r2SCAN+rVV10 run on AuZn2Bi (space group Cm), spin-paired calculation finished: volume = 20 Å³/atom
r2SCAN+U run on SrMnO2(SO4) (space group P-1) finished: site magnetic moment (max.) = 2.61 Bohr magnetons, spontaneous magnetization = 0.00 T, energy gain of the FM state over the most stable alternative spin configuration = -6 meV per magnetic atom
r2SCAN+rVV10 run on CuAuSe2 (space group C2/m) finished: volume = 20 Å³/atom
r2SCAN+rVV10 run on ordered ZnSn0.5Si0.5N2 (space group Pna2_1) finished: E_form = -0.6 eV/atom
HSE06 run on Li2CaF4 (space group I422) finished: calculated smallest direct gap = 9.91 eV
r2SCAN+U run on NiTiMoO6 (space group Pbcn) finished: density = 5.23 g/cm3, formation energy with respect to competing phases = 3 meV per atom
r2SCAN+rVV10 run on In3AlBi4 (space group P-43m) finished: G-modulus = 19 GPa, Young modulus = 48 GPa
r2SCAN+U run on MnMoO4 (space group Cc) finished: site magnetic moment (max.) = 4.07 Bohr magnetons, spontaneous magnetization = 0.00 T, energy gain of the FM state over the most stable alternative spin configuration = -9.3 meV per magnetic atom